When Ca₄Cu₃Ag (No. 25) is calculated with DFT-r2SCAN, the V/N is 24.5 Å3/atom. When LaAsS₃ (No. 33) is calculated with DFT-r2SCAN, the number of electrons in occupied 3p states per S atom is 4.6 and the band center ε_3p − E_VBM of occupied S states is -2.83 eV. When Sr₃Ag₄Ge₄ (No. 71) is calculated with DFT-r2SCAN, the average Bader charge of Sr is 1.42 e, the average Bader charge of Ag is -0.45 e and the average Bader charge of Ge is -0.61 e. When Ba₂Sr₂PdAu₂ (No. 12) is calculated with DFT-r2SCAN, the K0 is 27 GPa. When BaLaAg₂ (No. 123) is calculated with DFT-r2SCAN, the unscreened free-electron (Drude) plasma energy is 4.08 eV, the minimum unscreened plasma energy over polarizations is 3.70 eV, the energy of the lowest plasmon mode is 9.53 eV, the Q_LSP (−ε′/ε″) at 633 nm is 0.01, the solar absorptance of an opaque sample is 45 % and the VLT (10 nm film) is 41 %. We ran DFT-r2SCAN on Ba₄Au₃Ge (No. 25) and found that its number of electrons in occupied 4p states per Ge atom is 3.9 and its Ge 4p-band center vs. EF (occupied states) is -1.44 eV. When Ca3Zn2In (P4/mmm) is calculated with DFT-r2SCAN, the stiffness coefficient c11 is 55.0 GPa, the stiffness coefficient c12 is 27.5 GPa, the stiffness coefficient c13 is 28.3 GPa, the stiffness coefficient c33 is 57.1 GPa, the stiffness coefficient c44 is 37.0 GPa and the stiffness coefficient c66 is 36.2 GPa. When MgNbNiIr (No. 216) is calculated with DFT-r2SCAN, the DOS at the Fermi level is 0.083 per eV per atom.